Within RPBE at r2SCAN's lattice, a defect pair of Si on the Al site and a vacancy on the O sublattice in theta-aluminum oxide (C1-symmetric defect at the 3-fold O site, q = +1) is found to have a mean Si–O distance (defect Si to 3 O neighbours) of 1.708 Å.